Computed values

| Compound | Symmetry | System | Theory | Remark | Local moment on the Pd atom (charge +1, in its PAW sphere) [μB] | Local moment on the Pd atom (charge 0, in its PAW sphere) [μB] | Local moment on the Pd atom (charge -1, in its PAW sphere) [μB] | Local moment on the Pd atom (charge -2, in its PAW sphere) [μB] |
|---|---|---|---|---|---|---|---|---|
| wurtzite gallium(III) nitride | P6<sub>3</sub>mc, #186 | palladium atom occupying a gallium lattice site (PdGa) | r²SCAN | the spin is unsure | 0.87 | 1.34 | 1.04 | 0.59 |